Computed values

Within mBEEF, a (110) slab of TiVC in I4_1md (8.5 Å thick film) is found to have a density of states within about 0.2 eV of the Fermi level of 0.743 states/eV per atom.
The (100) surface of MgCu5 in C2/m (11.6 Å film) was studied in WC, where its density of states within about 0.2 eV of the Fermi level equals 0.352 states/eV per atom.
A (10-11) slab of Y3Se2 in R-3c (11.3 Å thick film) was studied in PBEsol, where its density of states within about 0.2 eV of the Fermi level equals 0.871 states/eV per atom.
Within WC, a (11-20) slab of AuAg in P-6m2 (8.6 Å thick film) is found to have a density of states within about 0.2 eV of the Fermi level of 0.345 states/eV per atom.
A (11-20) slab of TaFeB4 in P6/mmm (4.6 Å thick film) was studied in PBEsol, where its density of states within about 0.2 eV of the Fermi level equals 0.443 states/eV per atom, its spin polarisation near the Fermi level equals -8.12 % and its largest spin moment on one atom equals 1.096 μB.
Within HSEsol, a (100) slab of W2IrRh in I4/mmm (5.8 Å thick film) is found to have a density of states within about 0.2 eV of the Fermi level of 0.698 states/eV per atom.
Within HISS, a (001) film of MgTaGe (about 14 Å thick (on the ordered crystal's own axes)) is found to have a density of states within about 0.2 eV of the Fermi level of 0.418 states/eV per atom.
A (110) slab of ZrAg4 in I4/m (9.2 Å thick film) was studied in PBEsol, where its density of states within about 0.2 eV of the Fermi level equals 0.599 states/eV per atom.